{"formula": "Y6Ni2Pt", "sg": "Immm", "xc": "r²SCAN", "per-atom electron population of the occupied Y(4d) states": 2.1, "centre of gravity of the occupied Y 4d states with respect to the Fermi energy [eV]": -1.64, "per-atom electron population of the occupied Ni(3d) states": 8.9, "centre of gravity of the occupied Ni 3d states with respect to the Fermi energy [eV]": -2.04, "per-atom electron population of the occupied Pt(5d) states": 8.9, "centre of gravity of the occupied Pt 5d states with respect to the Fermi energy [eV]": -3.47}
{"formula": "Sc5SiS5", "sg": "C2/m", "xc": "r²SCAN", "per-atom electron population of the occupied Sc(3d) states": 1.8, "per-atom electron population of the occupied Si(3p) states": 3.4, "centre of gravity of the occupied Si 3p states with respect to the Fermi energy [eV]": -2.13, "per-atom electron population of the occupied S(3p) states": 4.8, "centre of gravity of the occupied S 3p states with respect to the Fermi energy [eV]": -4.30}
{"formula": "Rb2CaCu3F12", "sg": "C2/m", "xc": "r²SCAN", "per-atom electron population of the occupied Rb(4p) states": 6.0, "centre of gravity of the occupied Rb 4p states with respect to the Fermi energy [eV]": -9.11, "per-atom electron population of the occupied Cu(3d) states": 8.8, "centre of gravity of the occupied Cu 3d states with respect to the Fermi energy [eV]": -3.90, "per-atom electron population of the occupied F(2p) states": 5.7, "centre of gravity of the occupied F 2p states with respect to the Fermi energy [eV]": -3.73}
{"formula": "BaCa(SO4)2", "sg": "P-3m1", "xc": "r²SCAN", "per-atom electron population of the occupied Ba(5p) states": 6.0, "normalized first moment of the occupied Ba 5p projected density of states about the VBM [eV]": -10.29, "per-atom electron population of the occupied S(3p) states": 1.2, "normalized first moment of the occupied S 3p projected density of states about the VBM [eV]": -5.97, "per-atom electron population of the occupied O(2p) states": 5.0, "normalized first moment of the occupied O 2p projected density of states about the VBM [eV]": -2.68}